DFT results

## added Bi atom in a-TaN, relaxed from the largest voids, mean over sites
DFT (r2SCAN) results
remark: this method missed its lab check; a learned potential made the glass; other atoms move most in some hops; single hops understate the barrier to diffusion
migration barrier of the lowest-energy single hop, relative to its starting site: 3.10 eV
E_sol at the saddle point of the easiest hop, referenced to bulk Bi: 5.53 eV

## the reaction BN* → B* + N* on Si-terminated NbSi2(10-12)
r2SCAN+rVV10//rev-vdW-DF2 results
remark: the same calculation in rev-vdW-DF2 missed its lab check; the surface itself rearranges
forward barrier E_a,fwd, referenced to the adsorbed reactant: 1.03 eV